Formula & Space group & Case & Method & Result & measured \\
\hline
trigonal InGaAlN$_3$ & P3m1 & - & MACE-MPA-0 (machine-learned potential) & lowest optical phonon at the zone centre (negative if imaginary) 90.72 cm⁻¹ & - \\
trigonal Ti$_2$SSe$_3$ & P3m1 & - & DFT (LDA) & lowest optical phonon at the zone centre (negative if imaginary) 36.67 cm⁻¹ & - \\
tetragonal TaSiC$_2$ & P$\bar{4}$m2 & - & MACE-MPA-0 (machine-learned potential) & lowest optical phonon at the zone centre (negative if imaginary) 173.4 cm⁻¹ & - \\
α-Mg3Bi2 & P-3m1 & - & DFT-PBE & lowest optical phonon at the zone centre (negative if imaginary) 51.80 cm⁻¹ & - \\
tetragonal MgCdTe$_2$ & P4/mmm & -1% [001] uniaxial strain & DFT (LDA) & lowest optical phonon at the zone centre (negative if imaginary) 26.06 cm⁻¹ & - \\
Al2O3 & R-3 & -4.5% biaxial strain in the (0001) plane & DFT-PBE & lowest optical phonon at the zone centre (negative if imaginary) 280.9 cm⁻¹; mean electronic relative permittivity 3.071; long-wavelength refractive index (mean over directions) 1.752; birefringence (extraordinary less ordinary index) -0.006 & unstrained Al2O3 (corundum, R-3c): size of the birefringence 0.008 (ruby and sapphire varieties); unstrained Al2O3 (phase not stated): electronic permittivity 3.13 (square of refractive index); unstrained Al2O3 (sapphire, R-3c): refractive index 1.765 (at 643 nm) \\
cubic double perovskite Cs$_2$AgInBr$_6$ & - & - & PET-MAD-S 1.6 (machine-learned potential) & lowest optical phonon at the zone centre (negative if imaginary) -27.57 cm⁻¹ & - \\
MoTe4Br & - & sheet, -1% uniaxial strain in its plane, at right angles to a shortest lattice vector & DFT-PBEsol & lowest optical phonon at the zone centre (negative if imaginary) 17.80 cm⁻¹ & - \\